Simulation summary

Q: What does ωB97M-V/SMD//B3LYP-D4 with no outer waters give for the neutral complex [Ge(HO2)(OH)3(H2O)] in water (trigonal bipyramidal, singlet, ligand bound by 1 O, protonated at O; ligand, in any protonation state: peroxide)?
A: The Ge–O(ligand) Wiberg bond index is 0.61, the smallest Ge–O(hydroxide) Wiberg bond index (WBI) is 0.75, the highest Wiberg bond index (WBI) between Ge and a hydroxide ligand is 0.76 and the Ge–O(H2O) WBI is 0.24.